DFT results

sinoite (Si2N2O), at 5 GPa
functional: GLLB-SC
computed Eg^dir: 8.467 eV

HgClI in P-4m2, No. 115
functional: HSE06@PBE
computed Eg: 1.67 eV

WMoO6, atomically thin sheet, εxx = +2.4%, other strain components zero, x ∥ shortest lattice vector
functional: GGA-PBE
remark: doubtful
valence band maximum below the vacuum level: 8.09 eV

HfGeSi2O8 in P3m1
functional: revTPSS
harmonic mean of the directional hole effective masses: 1.725 m0

La2O2Se in P-3m1, No. 164, [0001] axis strained by +2%, remaining dimensions unchanged
functional: GGA-PBE
remark: doubtful
effective mass of electrons: 0.90 m0

WMo3SSe7, atomically thin sheet, under an in-plane biaxial strain of +2%
functional: SevenNet-0 (machine-learned potential)
strain-induced change in total energy: 10.22 meV per atom
average in-plane stress (tensile positive): 2.499 N/m

Zr5Al2C3 in R-3m, +0.5% biaxial strain in the (0001) plane
functional: DFT-LDA
mean density of states in a window of roughly ±0.2 eV centred on EF: 0.284 states/eV per atom

HfSn2Se6, atomically thin sheet, under an in-plane biaxial strain of +0.75%
functional: GGA-PBEsol
strain-induced change in total energy: 0.944 meV per atom
average in-plane stress (tensile positive): 0.562 N/m

Ga2HgSn in Cm
functional: GGA-PBE
remark: doubtful
average Fermi velocity: 11.37 10⁵ m/s

BaSrZr2O6 in Amm2, No. 38
functional: GGA-PBE
harmonic mean of the directional hole effective masses: 1.249 m0

ZrSe2 in Fm-3m
functional: r2SCAN meta-GGA
V/N: 23.8 Å³ per atom

Zn6AlBi in R-3m, No. 166
functional: PET-OMAD-S (machine-learned potential)
V/N: 17.5 Å³ per atom

Pb2SSe in R-3m
functional: r2SCAN meta-GGA
ΔEf: -0.70 eV per atom

cubic BaZrO3 in Pm-3m
functional: HSE06 hybrid DFT
computed Eg: 4.71 eV
experiment: band gap = 5.3 eV (cubic perovskite)

ScAl6C2Te2 in Pm, No. 6, cell parameters taken from ScRh6C2Te2
functional: GGA-PBEsol
avg. NN distance rNN: 2.181 angstrom
mean first-shell distance at the Al site: 2.196 angstrom

c-TiS2, +1.5% equibiaxial strain in (001)
functional: GFN1-xTB (tight binding)
computed Eg^dir: 0.280 eV